First-principles data

r²SCAN gives Ta2Co3Ge in P63/mmc a largest spin magnetic moment in an atom-centered sphere of 1.05 Bohr magnetons and an energy change from the most favourable altermagnetic order to the most favourable competing order of -6.3 meV per magnetic atom.